First-principles data

tetragonal Ni2Pd11Sn3 (P4/mmm, tetragonal), double counting: fixed, bands: r2scan, kelvin: 600 by r2SCAN+DMFT at 600 K with a fixed double counting, paramagnetic → PM-state E_gap (DMFT) 0.0 eV, largest dynamically screened local magnetic moment along a single axis in the paramagnetic phase (DMFT) 0.72 μB, largest equal-time local moment ⟨m_z²⟩^(1/2) from dynamical mean-field theory (DMFT) 1.05 μB
monoclinic MoO2, double counting: following, bands: r2scan, kelvin: 600 by r2SCAN+DMFT at 600 K, paramagnetic → PM-state E_gap (DMFT) 0.0 eV, effective mass enhancement from dynamical mean-field theory 1.17, DMFT Sommerfeld coefficient Cel/T per formula unit 1.4 mJ/(mol K²), largest dynamically screened local magnetic moment along a single axis in the paramagnetic phase (DMFT) 0.09 μB, largest equal-time local moment ⟨m_z²⟩^(1/2) from dynamical mean-field theory (DMFT) 1.60 μB
orthorhombic TiTaMn6 (Pmm2, orthorhombic), double counting: fixed, bands: r2scan, kelvin: 600 by r2SCAN+DMFT at 600 K with a fixed double counting, paramagnetic → PM-state E_gap (DMFT) 0.0 eV, long-lived local magnetic moment (DMFT) 2.48 μB, instantaneous local moment from dynamical mean-field theory 3 μB
trigonal Ti11CrGa6 (P-31m, trigonal) by PBEsol+DMFT at 600 K with a fixed double counting, paramagnetic → PM-state E_gap (DMFT) 0.0 eV, effective mass enhancement from dynamical mean-field theory 1.35, DMFT Sommerfeld coefficient Cel/T per formula unit 78.0 mJ/(mol K²), instantaneous local moment from dynamical mean-field theory 2.08 μB, long-lived local magnetic moment (DMFT) 0.69 μB